Simulation summary

Si + Pt system (two neutral atoms in free space), lowest-lying state found, unrestricted orbitals by scalar-relativistic r²SCAN → difference between the numbers of majority- and minority-spin electrons at 2 Å 0.00
He + Mg system (two neutral atoms in free space), lowest-lying state found, unrestricted orbitals by scalar-relativistic r²SCAN → difference between the numbers of majority- and minority-spin electrons at 0.05 Å 2, difference between the numbers of majority- and minority-spin electrons at 0.07 Å 2, difference between the numbers of majority- and minority-spin electrons at 0.1 Å 2, difference between the numbers of majority- and minority-spin electrons at 0.125 Å 2, difference between the numbers of majority- and minority-spin electrons at 0.15 Å 2, difference between the numbers of majority- and minority-spin electrons at 0.2 Å 2
Mn + Tc system (two neutral atoms in free space), lowest-lying state found, unrestricted orbitals by scalar-relativistic MP2 (remark: unlike r2SCAN's) → difference between the numbers of majority- and minority-spin electrons at 0.5 Å 0.00, difference between the numbers of majority- and minority-spin electrons at 1.2 Å 0.00
Ru + Au system (two neutral atoms in free space), lowest-lying state found, unrestricted orbitals by scalar-relativistic LDA (remark: unlike r2SCAN's) → difference between the numbers of majority- and minority-spin electrons at 0.4 Å 3, difference between the numbers of majority- and minority-spin electrons at 0.7 Å 1